DFT results

compound  case  method  result
hydroxylated α-quartz SiO2(10-10) with 7.6 vicinal silanols nm⁻²  etch step (*O)3SiF + HF(g) → (*O)2SiF2 + *OH (HF breaking the Si-O back bond, with a neighbouring group of the surface as the proton's relay), lateral cell size: 1.31 nm²  r2SCAN+rVV10  interatomic distance between the newly bonded Si and F atoms in the product 1.59 Å; new O-H bond length in the product, shorter of two 0.96 Å; d_FS(O-H), longer of two new bonds 0.97 Å
β-Si3N4(0001) with 6.0 Cl and 6.0 NH per nm²  etch step (*N)2(*NH)SiCl + HF(g) + H2O(g) → (*N)(*NH)SiClF + *NH + H2O(g) (HF breaking the Si-N back bond (to *N), with H2O as the proton's relay), 1.50 nm² cell  r2SCAN+rVV10  interatomic distance between the newly bonded Si and F atoms in the product 1.60 Å; interatomic distance between the newly bonded N and H atoms in the product 1.02 Å